## alpha′-Ag3In (Pm-3m), Sn substituting for In, 1 in 8
DFT (PBE) results
remark: doubtful
N(E) within ~0.4 eV of E<sub>F</sub>: 0.339 states/eV per atom

## hexagonal BN (P-6m2), two-dimensional crystal, 3 layers
rSCAN results
EA: 1.1 eV
lab value: BN (cubic, F-43m): electron affinity = -0.3 eV